{"formula": "wurtzite ZnO", "sg": "P63mc", "case": "Pd on Zn's site, charge 0, spin 1, about Cs symmetry, nucleus: Zn with 4 O at 1.96 to 1.99 Å, 3.12 Å from the atom with the most spin, mean of 2 alike", "xc": "PBEsol on HSE06 geometries", "quadrupole coupling constant of ⁶⁷Zn [MHz]": -4.24, "net unpaired spin inside the atomic Voronoi polyhedron [electrons]": 0.007}